Calculated properties

DFT-r2SCAN predicts that Pb7SnS6Se2 in #12 (-0.5% biaxial strain in the (100) plane) has a strain energy of 0.381 meV atom⁻¹ and an average in-plane stress (tensile positive) of -0.415 GPa.
DFT-PBEsol predicts that zinc-blende SiGe in #216 (-3.6% uniaxial strain along [001]) has a strain energy of 9.129 meV atom⁻¹ and an axial stress under uniaxial loading (tensile positive) of -3.611 GPa.
DFT-PBEsol predicts that Pt4NiCu5 in #123 (+2% biaxial strain in the (001) plane) has a strain energy of 3.462 meV atom⁻¹ and an average in-plane stress (tensile positive) of 1.984 GPa.
DFT-PBEsol predicts that In5As3S3 in #25 (+2.4% biaxial strain in the (010) plane) has a strain energy of 7.006 meV atom⁻¹ and an average in-plane stress (tensile positive) of 1.739 GPa.
PET-MAD-S 1.6 (machine-learned potential) predicts that NaCl-type InTe (+1% uniaxial strain along [110]) has a strain energy of 0.278 meV atom⁻¹ and an axial stress under uniaxial loading (tensile positive) of 0.303 GPa.
PET-MAD-S 1.6 (machine-learned potential) predicts that Be2Hf in #191 (+2.25% uniaxial strain along [11-20], other dimensions held) has a strain energy of 4.133 meV atom⁻¹ and an axial stress under uniaxial loading (tensile positive) of 4.520 GPa.
MEAM (force field) predicts that L12 PtNi3 (+2.4% shear strain between [110] and [001]) has a strain energy of 2.447 meV atom⁻¹ and a shearing stress (τ) of 2.733 GPa.
DFT-PBEsol gives Cu2GaAlO4 in #164 (+1.6% biaxial strain in the (0001) plane, other dimensions held) a strain energy of 3.790 meV atom⁻¹.